Calculated properties

Formula & Symmetry & Case & Theory & Barrier for electrons from silicon by HSE06 [eV] & Barrier for holes from silicon by HSE06 [eV] & Limiting barrier from silicon by HSE06 [eV] \\
\hline
CsGaSe2O8 & P-3 & (0001) surface plane, against: Si & band alignment (HSE06, as a correction to r2SCAN+rVV10) & 2.84 & 1.38 & 1.38 \\